1. adsorbate-free Cu(100) surface, ordered monolayer of the phosphonic acid C11H25O3P (R-PO(OH)2 → RPO3H* + ½ H2, R = undecyl), 3.94 molecules per nm², 1 per cell: r2SCAN+rVV10 on rev-vdW-DF2 geometries (remark: this kind of calculation missed its lab check; such changes were mostly too negative) ΔΦ -1.35 eV